Ge4SSe2Te (Pm), +0.75% uniaxial strain along [100]
functional: r²SCAN+rVV10
mean atomic volume: 24.4 Å^3/atom